First-principles data

1. hexagonal Sc3Pd2NiSn3 in P-62m, no. 189, neutral interstitial Sc (Sc_i), 27-atom simulation cell: HISS density of states within about 0.4 eV of the Fermi energy 0.305 states/eV per atom
2. cubic Zr7Te in Fm-3m, no. 225, P-for-Te substitution (PTe), sublattice concentration 1/4: LDA density of states within about 0.4 eV of the Fermi energy 1.210 states/eV per atom
3. tetragonal Pd2AgZn in P4/mmm, no. 123: AM05 density of states within about 0.4 eV of the Fermi energy 0.247 states/eV per atom
4. orthorhombic Ba2AuCu in Pmc21, no. 26, Pd-for-Au substitution (PdAu), sublattice concentration 1/8: PBEsol density of states within about 0.4 eV of the Fermi energy 0.658 states/eV per atom
5. hexagonal Y6AlSb2 in P-62m, no. 189: PBEsol density of states within about 0.4 eV of the Fermi energy 1.380 states/eV per atom
6. tetragonal CaRu2C2 in I4/mmm, no. 139, neutral Ca on the Ru site (CaRu), 25-atom simulation cell: r²SCAN+D3(BJ) density of states within about 0.4 eV of the Fermi energy 0.348 states/eV per atom
7. tetragonal NbNi2Si2 in I4/mmm, no. 139, Cu-for-Ni substitution (CuNi), sublattice concentration 1/10: PBEsol density of states within about 0.4 eV of the Fermi energy 0.502 states/eV per atom
8. alpha′-Ag3In in Pm-3m, no. 221, As-for-Ag substitution (AsAg), sublattice concentration 1/24: r2SCAN density of states within about 0.4 eV of the Fermi energy 0.303 states/eV per atom
9. rhombohedral TiNbC in R3m, no. 160, neutral Ti vacancy defect (VTi) (site 2 of 2), 24-atom simulation cell: HSE06 density of states within about 0.4 eV of the Fermi energy 0.424 states/eV per atom
10. rhombohedral CoNi4 in R-3m, no. 166, neutral Co vacancy defect (VCo), 35-atom simulation cell: PBEsol density of states within about 0.4 eV of the Fermi energy 1.380 states/eV per atom, electron spin polarization in an energy window around E_F -64.45 %, total spin magnetic moment of the cell 27.67 μ_B, maximum local spin moment 1.758 μ_B
11. tetragonal Sr2MgCu3As4 in P-4m2, no. 115: r²SCAN-L density of states within about 0.4 eV of the Fermi energy 0.168 states/eV per atom
12. monoclinic TiCu6Al6 in C2/m, no. 12, Ge-for-Al substitution (GeAl) (site 2 of 3), sublattice concentration 1/12: r²SCAN+rVV10+SOC density of states within about 0.4 eV of the Fermi energy 0.296 states/eV per atom
13. orthorhombic Sc3Se in Pnma, no. 62, La-for-Sc substitution (LaSc) (14-fold site), sublattice concentration 1/24: HSE06 density of states within about 0.4 eV of the Fermi energy 0.662 states/eV per atom
14. hexagonal SrHfCu4Al2 in P-6m2, no. 187, neutral Sr vacancy defect (VSr), 32-atom simulation cell: HSE06 density of states within about 0.4 eV of the Fermi energy 0.349 states/eV per atom
15. gamma-TiAl in P4/mmm, Co substituting for Al, 1 in 16: r2SCAN (remark: doubtful: the cells may be in different spin or electronic states, so their differences needn't come from the stated change) density of states within about 0.4 eV of the Fermi energy 0.698 states/eV per atom
16. hexagonal MgCu3Ga2 in P63/mmc, no. 194, Cd-for-Mg substitution (CdMg), sublattice concentration 1/6: LDA density of states within about 0.4 eV of the Fermi energy 0.285 states/eV per atom
17. rhombohedral Ni3Sn4 in R-3m, no. 166, neutral Sn vacancy defect (VSn) (10-fold site), 28-atom simulation cell: PBEsol density of states within about 0.4 eV of the Fermi energy 0.456 states/eV per atom
18. tetragonal MgLa2Cu3Zn4 in P-4m2, no. 115: r2SCAN density of states within about 0.4 eV of the Fermi energy 0.688 states/eV per atom
19. C15 NbCo2, Rh-for-Co substitution (RhCo), sublattice concentration 1/16: r²SCAN+rVV10 density of states within about 0.4 eV of the Fermi energy 1.407 states/eV per atom
20. CrCoP in Pnma: PBEsol density of states within about 0.4 eV of the Fermi energy 1.027 states/eV per atom, electron spin polarization in an energy window around E_F 21.14 %, maximum local spin moment 1.137 μ_B
21. trigonal Zr3RhGa5 in P31m, no. 157, neutral Ga vacancy defect (VGa) (9-fold site), 27-atom simulation cell: HISS density of states within about 0.4 eV of the Fermi energy 0.276 states/eV per atom
22. rhombohedral SrRuIr2Ga4 in R-3m, no. 166, Cu-for-Ru substitution (CuRu), sublattice concentration 1/4: r²SCAN+rVV10 density of states within about 0.4 eV of the Fermi energy 0.356 states/eV per atom
23. V6PdSb in Pm-3, Pt substituting for Pd, 1 in 4: r2SCAN density of states within about 0.4 eV of the Fermi energy 1.053 states/eV per atom, electron spin polarization in an energy window around E_F -0.04 %, maximum local spin moment 0.439 μ_B
24. tetragonal Ba2ZnGa4Si3 in P-4m2, no. 115, neutral Si vacancy defect (VSi) (4-fold site), 30-atom simulation cell: vdW-DF2 density of states within about 0.4 eV of the Fermi energy 0.297 states/eV per atom